First-principles data

PBE+D3 predicts that the neutral Sn vacancy (site 1 of 2) in ordered Mg₀.₅Zn₀.₅SnO₃ [R3] (40-atom cell, μi = μi(pure element)) (remark: doubtful: it includes the strain energy of another functional's geometry) has a formation energy of 9.94 eV. PBE gives the (110) surface of Ti2CuAl [Pmmm] (4.7 Å film) a surface formation energy of 1.68 J/m^2. MACE-MPA-0 (machine-learned potential) predicts that the neutral Sr vacancy in PtSrGe₃ [I4mm] (25-atom cell, μi = μi(pure element)) has a formation energy of 2.86 eV. PBE+D3(BJ) gives a P dopant on a C site in Si₃CGe₂ [I4̄m2] (1 in every 5 substituted) a N(E) within ~0.4 eV of EF of 0.141 states/eV per atom. PBEsol predicts that a neutral Si-on-C antisite (site 4 of 5) in Si₆C₅Ge [P1] (24-atom cell, μi = μi(pure element)) has a formation energy of 3.53 eV. LDA gives NiPdSi₂(010) [Pmc2₁] (11.9 Å thin film) (remark: doubtful: it includes the strain energy of another functional's geometry) a surface formation energy of 2.19 J/m^2. PET-OMat-S (machine-learned potential) gives ordered Sc₀.₇₅Al₀.₂₅N(010) [C2/m] (6.2 Å thin film) a surface formation energy of 2.30 J/m^2. vdW-DF-cx gives IrTiBr₆ [C2/c] a volume per atom of 26.3 Å³/atom. GFN1-xTB (tight binding) predicts that Al4P2NAs [Pm] has a volume per atom of 19.2 Å³/atom. PET-MAD-S 1.6 (machine-learned potential) gives Sn₂AuCu₂Ag [I4mm] an isotropic shear modulus μ (Hill approximation) of 24.75 GPa, an E_Hill of 67.61 GPa, a C11 of 106.7 GPa, a C12 of 55.19 GPa, a C13 of 76.47 GPa and a C33 of 154.2 GPa. PBEsol predicts that the (110) surface of CsLi2Cl3 [Cmcm] (7.3 Å film) has an avg. NN distance rNN of 2.490 Å, a slab thickness between the outermost nuclei of 5.937 Å and a smallest interatomic separation of 2.259 Å. r²SCAN+D3(BJ) gives ordered ZnGeAs₀.₅P₁.₅ [C2] a static relative permittivity of 12.6. r2SCAN predicts that a Zr dopant on a Ti site in NbTiC₂ [R3̄m] (1 in every 7 substituted) has a lattice parameter a of 3.140 Å, a cell length c of 15.37 Å, a ⟨d⟩ from the doped site to its 6 NNs of 2.265 Å and a ΔV/V (per-atom volumes) of 1.982 %. PET-MAD-S 1.6 (machine-learned potential) predicts that the (010) surface of Hf3CN2 [Immm] (6.9 Å film) has a surface formation energy of 1.71 J/m^2. PBEsol gives the neutral Ga vacancy (site 2 of 5) in AlGa₅N₆ [Cm] (36-atom cell, μi = μi(pure element)) a formation energy of 7.57 eV. r2SCAN predicts that Li2ZnSiGeO6 [P2] has a CBM effective mass of 0.49 m0. HSE06@PBE gives ordered PbS₀.₈Te₀.₂ [I4/m] a calculated largest eigenvalue gap in the neighborhood of the Fermi level of 0.579 eV and a calculated gap between the highest occupied and lowest unoccupied levels of 0.579 eV. PBE+D3(BJ) predicts that a sheet of Zr2TiSnN4Cl4 [Fmm2] (1 layer) has a VBM depth below vacuum of 6.61 eV. HSE06@PBE predicts that ZnMg₂STe₂(112̄0) [P3m1] (4.3 Å thin film) has a calculated energy gap of 3.34 eV. In the lab, Na (Im-3m) shows a Poisson's ratio of 0.32 (polycrystal). LDA gives body-centered cubic sodium a ν (Hill average) of 0.339. PBE predicts that In₃AlSc₂N₆ [Cm] has a CBM effective mass of 0.20 m0. PBE predicts that the (110) surface of Fe2PtPd [Pmmm] (8.7 Å film) (remark: doubtful: it includes the strain energy of another functional's geometry) has a surface formation energy of 1.76 J/m^2. SCAN gives B8 aluminum arsenide(112̄0) (9.4 Å thin film) a N(E) within ~0.4 eV of EF of 0.217 states/eV per atom. LDA gives L12 Au₃Ag [Pm3̄m] (remark: doubtful: it includes the strain energy of another functional's geometry) a formation energy per atom of -0.01 eV atom⁻¹. PBEsol gives RuCoPdNiSi8 [Cm] a formation energy per atom of -0.44 eV atom⁻¹. RPBE gives a (001) surface slab of gold (Au) (around 10 angstroms thick, outermost gold swapped out for iron) a N(E) within ~0.2 eV of EF of 1.125 states/eV per atom, a spin polarisation of the electronic states near the Fermi level of -72.59 % and a maximum atom-resolved spin moment of 3.095 μB. rVV10 gives a freestanding sheet of rhombohedral molybdenum disulphide (4 layers thick) an avg. NN distance rNN of 2.435 Å, a distance between the outermost atomic planes of 21.66 Å and an average spacing between adjacent layers of 6.170 Å. LDA predicts that ordered Sc₀.₅Al₀.₅N(112̄0) [R3m] (9.7 Å thin film) has a VBM depth below vacuum of 4.50 eV. PET-OMAD-S (machine-learned potential) predicts that GaTi₂As₃ [P6̄m2] has a formation energy per atom of -0.55 eV atom⁻¹. PBEsol predicts that eta-Sn₄Au [Ccce] has a calculated energy gap of 0.00 eV. Measurements on TlI (Cmcm) find an ionisation energy of 5.6 eV (photoelectric emission). LDA predicts that CsCl-type thallium(I) iodide(110) (8.9 Å thin film) has a VBM depth below vacuum of 5.57 eV. PBEsol gives PbSnBa₂O₆(100) [I4/m] (5.9 Å thin film) a calculated energy gap of 1.12 eV.